Computed values

Calculations on Fe substituting for Si in tetragonal SiS2 [I-42d] (1 in 8) with mBEEF yield a net spin magnetization integrated over the cell of 4.001 μB and a maximum local spin moment of 3.218 μB.

With r²SCAN+rVV10, we obtain for the point defect Ta_Al in monoclinic aluminum orthoniobate [C2/m, monoclinic] (1 of 6 replaced) a net spin magnetization integrated over the cell of 2 μB and a maximum local spin moment of 0.384 μB.

With PBEsol+SOC, we obtain for the neutral point defect V_Ba in hexagonal barium aluminum nitride (Ba₃AlN₃) [P6₃/m, hexagonal] (42-atom simulation cell) (remark: doubtful: the moment doesn't fit the electron count, so bands are partly filled on this k-mesh) a net spin magnetization integrated over the cell of 1.47 μB, a maximum local spin moment of 0.364 μB and a maximum absolute local orbital moment of 0.005 μB.

Calculations on Fe substituting for Ga in chalcopyrite AgGaSe2 [I-42d] (10% Fe) with PBEsol yield a net spin magnetization integrated over the cell of 4.968 μB and a maximum local spin moment of 3.369 μB.

With PBEsol, we obtain for the neutral point defect Se_Na (site 1 of 4) in monoclinic Na₄MgSi₂Se₆ [C2, monoclinic] (26-atom simulation cell) (remark: doubtful: the moment doesn't fit the electron count, so bands are partly filled on this k-mesh) a net spin magnetization integrated over the cell of 0.834 μB and a maximum local spin moment of 0.330 μB.

Calculations on Ti substituting for Al in chalcopyrite AgAlS2 [I-42d] (1 in 8) with PBEsol+SOC yield a net spin magnetization integrated over the cell of 0.999 μB, a maximum local spin moment of 0.803 μB and a maximum absolute local orbital moment of 0.031 μB.

With r2SCAN, we obtain for the point defect P_O (3-fold site) in rhombohedral lanthanum lead tin oxide (La₂PbSnO₆) [R3, rhombohedral] (1 of 24 replaced) a net spin magnetization integrated over the cell of 1 μB and a maximum local spin moment of 0.359 μB.

Calculations on the point defect As_O in 3R-ScCuO₂ (12.5% As doping) with LDA+U yield a net spin magnetization integrated over the cell of 1 μB and a maximum local spin moment of 0.311 μB.

With r²SCAN+D4, we obtain for the neutral point defect V_Ga in orthorhombic gallium aluminum arsenide (GaAl₂As₃) [Cmc2₁, orthorhombic] (72-atom simulation cell) (remark: doubtful: the moment doesn't fit the electron count, so bands are partly filled on this k-mesh) a net spin magnetization integrated over the cell of 2 μB and a maximum local spin moment of 0.345 μB.

Calculations on the point defect Co_Fe in monoclinic NaFeS₂O₈ [C2/m, monoclinic] (1 of 4 replaced) with PBEsol (remark: not the ground state) yield a net spin magnetization integrated over the cell of 15 μB and a maximum local spin moment of 3.908 μB.

Calculations on the neutral point defect V_Al in cubic titanium aluminum oxide (Ti₆Al₂O) [Fm3̄m, cubic] (36-atom simulation cell) with LDA (remark: doubtful: the moment doesn't fit the electron count, so bands are partly filled on this k-mesh) yield a net spin magnetization integrated over the cell of 1.964 μB and a maximum local spin moment of 0.116 μB.

Calculations on the point defect Sr_Mo in layered hexagonal MgMoN₂ (1 of 8 replaced) with r2SCAN (remark: doubtful) yield a net spin magnetization integrated over the cell of 2.319 μB and a maximum local spin moment of 0.516 μB.

Calculations on the point defect Ru_Li in α-dilithium oxide (1 of 32 replaced) with Hartree-Fock yield a net spin magnetization integrated over the cell of 3 μB and a maximum local spin moment of 2.532 μB.

Calculations on the point defect Ag_Cd (site 2 of 3) in trigonal ordered Mg₀.₁₂₅Cd₀.₈₇₅S [P3m1, trigonal] (1 of 14 replaced) with PBEsol (remark: doubtful) yield a net spin magnetization integrated over the cell of 0.475 μB and a maximum local spin moment of 0.089 μB.

Calculations on a neutral O vacancy in PuO2 [Fm-3m] (24-atom cell) with PBEsol+U yield a net spin magnetization integrated over the cell of 34 μB and a maximum local spin moment of 4.125 μB.

Calculations on the neutral point defect Sr_Rh (site 3 of 3) in tetragonal strontium rhodium nickel antimonide (Sr₂Rh₄NiSb₃) [P4̄m2, tetragonal] (30-atom simulation cell) with HSE06 (remark: doubtful) yield a net spin magnetization integrated over the cell of 1.335 μB.